Computed values

NH4In4IBr4 in Cm | DD-RSH-CAM with spin-orbit coupling | computed DD-RSH-CAM Eg(min. direct) − Eg(fundamental) 0.07 eV